Simulation summary

PBEsol+DMFT run on Heusler TiCo2Al (Fm-3m) finished: largest screened d-shell local moment in the paramagnetic phase = 0.354 μ_B, maximum instantaneous local moment of a d shell = 1.582 μ_B